[a collision-limit estimate on ωB97M(2)//PBE0-D3(BJ)] the gas-phase reaction TiCl(OiPr)3 → Ti(OiPr)3 + Cl (remark: not checked against measurements): upper-limit estimate of log10(k∞ / s⁻¹) at T = 200 °C = -29.2, upper-limit estimate of log10(k∞ / s⁻¹) at T = 300 °C = -21.0, upper-limit estimate of log10(k∞ / s⁻¹) at T = 400 °C = -15.2
[r2SCAN] 3C-SiC (F-43m) with Bi on 3.7% of the Si sites (1.8×10²¹ cm⁻³), periodic array of neutral dopants, at the undoped r2SCAN lattice, no spin-orbit coupling (remark: not checked against measurements): root-mean-square matrix element for electron scattering by dopants, multiplied by the cell volume, at wavevector transfer 0.96 Å⁻¹ and 0.89 eV from the band edge = 2 eV Å³